formula & case & theory & result \\
\hline
[Al(HSO$_3$)(OH)(H$_2$O)$_4$]⁺ in aqueous solution & octahedral, singlet, ligand bound by 1 O, protonated at O; ligand, in any protonation state: sulfite & ωB97M-V/SMD//B3LYP-D4 with no outer waters & HOMO eigenvalue -9.941 eV; ε$_{LUMO}$ (orbital may be diffuse) 0.415 eV; ΔG$_{solv}$ (implicit solvent) -423.6 kJ/mol; dipole moment (origin at the center of mass) 19.72 D \\
aqueous [Mn(OH)2(H2O)4]⁺ & octahedral, quintet & ωB97M-V/SMD//B3LYP-D4 with no outer waters & HOMO eigenvalue -10.356 eV; ε$_{LUMO}$ (orbital may be diffuse) -0.644 eV; ΔG$_{solv}$ (implicit solvent) -346.1 kJ/mol; dipole moment (origin at the center of mass) 4.87 D \\
aqueous C10H13N2O8³⁻ & singlet, protonated at amine N; ligand, in any protonation state: ethylenediaminetetraacetate & ωB97M-V/SMD//B3LYP-D4 with no outer waters & HOMO eigenvalue -8.115 eV; ε$_{LUMO}$ (orbital may be diffuse) 1.036 eV; ΔG$_{solv}$ (implicit solvent) -1531.1 kJ/mol; dipole moment (origin at the center of mass) 15.37 D \\
uncharged aqueous species [Ge(H$_2$PO$_4$)(OH)$_3$(H$_2$O)] & trigonal bipyramidal, singlet, ligand bound by 1 phosphoryl O, protonated at phosphoryl O ×2; ligand, in any protonation state: phosphate & ωB97M-V/SMD//B3LYP-D4 with no outer waters & HOMO eigenvalue -11.178 eV; ε$_{LUMO}$ (orbital may be diffuse) 0.428 eV; ΔG$_{solv}$ (implicit solvent) -177.2 kJ/mol; magnitude of the dipole moment 16.38 D \\
[Ni(NH$_3$)$_2$(H$_2$O)$_4$]²⁺ dissolved in water & spin-1 octahedral complex & ωB97M-V/SMD//B3LYP-D4 with no outer waters & HOMO eigenvalue -10.132 eV; ε$_{LUMO}$ (orbital may be diffuse) 0.459 eV; ΔG$_{solv}$ (implicit solvent) -873.0 kJ/mol; dipole moment (origin at the center of mass) 2.50 D \\
aqueous [Zr(NH2O)(OH)3(H2O)2] & distorted pentagonal bipyramidal, singlet, ligand bound by 1 O on N and 1 amine N; ligand, in any protonation state: hydroxylamine & ωB97M-V/SMD//B3LYP-D4 with no outer waters & HOMO eigenvalue -9.756 eV; ε$_{LUMO}$ (orbital may be diffuse) 0.588 eV; ΔG$_{solv}$ (implicit solvent) -179.7 kJ/mol; magnitude of the dipole moment 12.67 D \\
uncharged aqueous species [Ni(OH)$_3$(H$_2$O)$_3$] & S = 1/2 state in an octahedral environment & ωB97M-V/SMD//B3LYP-D4 with no outer waters & HOMO eigenvalue -10.054 eV; ε$_{LUMO}$ (orbital may be diffuse) -1.207 eV; ΔG$_{solv}$ (implicit solvent) -157.1 kJ/mol; magnitude of the dipole moment 6.75 D \\
aqueous [In(HPO4)(H2O)5]⁺ & octahedral, singlet, ligand bound by 1 phosphoryl O, protonated at phosphoryl O; ligand, in any protonation state: phosphate & ωB97M-V/SMD//B3LYP-D4 with no outer waters & HOMO eigenvalue -10.073 eV; ε$_{LUMO}$ (orbital may be diffuse) 0.011 eV; ΔG$_{solv}$ (implicit solvent) -595.7 kJ/mol; dipole moment (origin at the center of mass) 29.12 D \\
[Co(C$_2$O$_4$)$_2$(H$_2$O)$_2$]2− in water & octahedral, quartet, ligand bound by 4 carboxyl O; ligand, in any protonation state: oxalate & ωB97M-V/SMD//B3LYP-D4 with no outer waters & HOMO eigenvalue -9.036 eV; ε$_{LUMO}$ (orbital may be diffuse) 0.801 eV; ΔG$_{solv}$ (implicit solvent) -878.8 kJ/mol; dipole moment (origin at the center of mass) 19.03 D \\
[Co(C$_2$H$_7$NO)$_2$(H$_2$O)$_2$]²⁺ dissolved in water & octahedral, quartet, ligand bound by 2 alcohol OH and 2 amine N, protonated at coordinated alcohol O ×2; ligand, in any protonation state: ethanolamine & ωB97M-V/SMD//B3LYP-D4 with no outer waters & HOMO eigenvalue -9.677 eV; ε$_{LUMO}$ (orbital may be diffuse) 0.581 eV; ΔG$_{solv}$ (implicit solvent) -803.2 kJ/mol; dipole moment (origin at the center of mass) 0.90 D \\
[Co(H$_3$SiO$_4$)(H$_2$O)$_5$]⁺ in aqueous solution & octahedral, quartet, ligand bound by 1 O, protonated at O ×3; ligand, in any protonation state: silicate & ωB97M-V/SMD//B3LYP-D4 with no outer waters & HOMO eigenvalue -9.910 eV; ε$_{LUMO}$ (orbital may be diffuse) 0.399 eV; ΔG$_{solv}$ (implicit solvent) -349.7 kJ/mol; dipole moment (origin at the center of mass) 11.09 D \\
[MoF$_4$(OH)(H$_2$O)]− in water & spin-1 octahedral complex & ωB97M-V/SMD//B3LYP-D4 with no outer waters & HOMO eigenvalue -8.326 eV; ε$_{LUMO}$ (orbital may be diffuse) 0.063 eV; ΔG$_{solv}$ (implicit solvent) -348.3 kJ/mol; dipole moment (origin at the center of mass) 12.60 D \\